Calculated properties

Calculations on the reaction Si-C + NH3 → Si-NH2 + H-C of one molecule with one Si-C bond in amorphous SiBCN with 8 at.% H (Si28B24N54C8H10 model) (at one 1.88 Å bond picked as typical, with the attacked Si bonded to 3 N and 1 C, and the leaving C to 1 B and 3 Si at angles of 77°, 99° and 115° to the bond) with transition-state theory on r2SCAN+rVV10 (remark: not checked against measurements; the glass is a bond-switching model; other bonds change too; the highest of 2 saddles; the H passes by way of another atom; includes the molecule's move from another atom, where it may react more easily; a higher saddle may lie on the way; the search may have missed a lower form; no tunnelling or back reaction) yield a base-10 logarithm of the ZPE-inclusive rate prefactor in s⁻¹ at 25 °C of 15.5, a base-10 logarithm of the ZPE-inclusive rate prefactor in s⁻¹ at 400 °C of 14.2 and a base-10 logarithm of the ZPE-inclusive rate prefactor in s⁻¹ at 900 °C of 13.8. With r2SCAN-D4//ωB97X-D3(BJ), we obtain for the gas-phase dissociation GaH3(NHMe2) → GaH2(NHMe2) + H (remark: not checked against measurements) a 0 K bond dissociation energy of 3.45 eV. Calculations on the reaction Si4H10(g) → Si2H5* + Si2H5* (dissociative adsorption) at the two atoms of one dimer (bare Ge and bare Ge) on 2×1-reconstructed Ge(001), otherwise H-terminated (2.56 nm² cell) with r2SCAN+rVV10 (remark: this method missed its lab check on barriers) yield an activation barrier from the adsorbed state of 0.35 eV, a ΔE_TS with reactants at infinite separation as reference of -0.31 eV, a reverse barrier of 2.03 eV and an effective energy barrier (largest climb from any state to any later state on the path) of 0.35 eV. Calculations on gaseous NbO(OMe)2⁻ (singlet, anion of: dimethoxooxoniobium) with ωB97X-D3(BJ) yield a Hirshfeld charge of the niobium atom of 0.28 e, a net Hirshfeld charge on the single-atom oxygen ligand of the central niobium of -0.55 e and a Hirshfeld fragment charge of each methoxido ligand of -0.37 e. Calculations on the gas-phase reaction Al(CH3CH(CH2)CH3)2(dmap) → AlH(CH3CH(CH2)CH3)(dmap) + CH3C(CH2)CH3 (dmap: 1-dimethylamino-2-propoxide) with transition-state theory on CCSD(T)//PBE0-D3(BJ) with Lindemann falloff (remark: the same calculation in ωB97M-V missed its lab check on main-group rates) yield a log10 k(T, p) in s⁻¹ for T = 300 °C, p = 100 Pa, bath gas N2 of -3.5. With PBEsol + Boltzmann transport with electron-phonon scattering, we obtain for rocksalt SnAs (Fm-3m) (remark: the same calculation in r2SCAN missed its lab check on Hall coefficients for a constant mean free path; the phonons aren't converged) an ordinary R_H at 295 K (low-field limit, negative if electron-like) of -1.87 ×10⁻¹⁰ m³/C and a μ_Hall (T = 295 K, e-ph scattering only) of 25 cm²/(V s). With transition-state theory on rev-vdW-DF2//r2SCAN+rVV10, we obtain for HfCl4 adsorbed on a full inhibitor layer of trichloro(propyl)silane (bound by Si(nPr)Cl3 → SiC3H7Cl* + 2 Cl*; 1.3 per nm²) on bare (0001) face of ruthenium (1.57 nm² cell, gas at 10 Pa) (remark: not checked against measurements; the inhibitors move aside, over an unknown barrier; with estimated vibrations) a log10 θ_eq of the intact molecule at 250 °C, neglecting reactions of 0.0. Calculations on [ReO2F3(HF)] dissolved in water (distorted octahedral, singlet) with B3LYP-D4/C-PCM with no outer waters yield a F–H bond length of the H with the most positive partial charge of 0.944 Å, a ZPE of 63.9 kJ/mol and a coordination number of rhenium of 6. With r2SCAN+rVV10, we obtain for a free-standing (201) film of 7 cation layers cut from antipolar orthorhombic (Pbca) ZrO2 (indexed on a 10.1 × 5.3 × 5.1 Å cell, bare) (remark: not checked against measurements) a cation interlayer distance d_1,2, counted from the surface and averaged over the two sides of the slab of 1.707 Å, a cation interlayer distance d_2,3, counted from the surface and averaged over the two sides of the slab of 1.786 Å and a cation interlayer distance d_3,4, counted from the surface and averaged over the two sides of the slab of 1.779 Å. With r2SCAN, we obtain for the V_O-N_O complex in rutile GeO2 (P4_2/mnm) (in its lowest form at each charge) (remark: the supercell may bias an open shell's anisotropy; not checked against measurements) a lowest eigenvalue of the elastic dipole tensor in charge state +2, with the Fermi level at the VBM (positive for lattice expansion) of -1.2 eV, an elastic dipole tensor, middle principal component, q = +2, E_F at VBM, positive if the defect expands the lattice of 10.9 eV and a highest principal component of the elastic dipole tensor, P_max (charge state +2, Fermi level at the valence band maximum, positive for expansion of the host) of 13.6 eV. Calculations on gaseous Ga(NMe2)2 (name: bis(dimethylamido)gallium) with B2GP-PLYP-D3(BJ)//ωB97X-D3(BJ) (remark: not checked against measurements; spin-contaminated) yield an IP_vert of 7.21 eV. Calculations on the removal of one surface atom as AlF3(g) on rearranged form of amorphous Al2O3 with OH, after adsorbing 7.2 HF per nm² (1.11 nm² cell) with RPBE//r2SCAN+rVV10 (remark: not checked against measurements; a rebuilt layer, which a real surface needn't reach; an upper bound; one patch of a glass that a learned potential made) yield a minimum removal energy over the sites sampled, any ligands coming from the surface of 2.13 eV. With transition-state theory on r2SCAN+rVV10, we obtain for GeCl4 adsorbed on methylated amorphous SiO2 with 2.8 Si-CH3/nm² and 1.4 OH/nm² (model of SiOCH) (1.45 nm² cell) (remark: not checked against measurements; one patch of a glass that a learned potential made; the slab may have a lower form) an Arrhenius activation energy of molecular desorption at 250 °C of 0.37 eV, a base-10 logarithm of the Arrhenius A factor for non-dissociative desorption in s⁻¹ at 250 °C of 15.8, a log10 of the molecular desorption rate constant in s⁻¹ at 150 °C of 11.4, a log10 of the molecular desorption rate constant in s⁻¹ at 250 °C of 12.3 and a log10 of the molecular desorption rate constant in s⁻¹ at 350 °C of 12.8. With LAK, we obtain for Al on Hf's site in a stack of monoclinic HfO2(010) between Pt(111) electrodes (10.5 Å from the electrode's outer plane at interface 2, in the monoclinic HfO2, at a site bonded to 7 O, 9.4×10¹³ per cm²) (remark: one site in one model; run without spin) a defect charge state in electronic equilibrium with the electrode of -1 e, an electrons donated by the defect to the electrode (Bader) of -0.42 and a Bader charge of the Al atom of 2.60 e. Calculations on the reaction SiH4(g) + Cl* → H* + SiH3Cl(g) (exchange with a surface group; the two bonds swap partners) at a surface Si atom on Cl-covered Si(001)-2×1, with one Ge atom just under the site (2.36 nm² cell) with r2SCAN+rVV10 yield a TS distance between the H and Si atoms that become bonded of 1.62 Å, a TS distance between the Si and Cl atoms that become bonded of 2.45 Å, a R(H-Si) in the transition-state geometry, bond broken of 1.71 Å, a R(Si-Cl) in the transition-state geometry, bond broken of 2.41 Å and a lower bound on ν_imag at the transition state of 315 cm-1. With r2SCAN ΔSCF on r2SCAN+rVV10 geometries, we obtain for an O atom (in ClMoO2; bonded to Mo) of reacted MoO2Cl2 (split into ClMoO2 (on Co) and Cl (on Co)) on adsorbate-free Co (0001) facet (coverage 1.19 per nm²) (remark: not checked against measurements; other products may be lower) an O 1s binding energy plus the adsorbate-free surface's work function minus the 1s binding energy of O bonded to Mo in gaseous MoO2Cl2 of -3.63 eV, an O 1s initial-state shift vs. Mo-bound O in MoO2Cl2(g), adsorbate-free surface work function added of -0.64 eV and a screening term in ΔE_B(O 1s) relative to Mo-bound O in MoO2Cl2(g), with the adsorbate-free work function φ added to the Fermi-referenced E_B of -2.99 eV.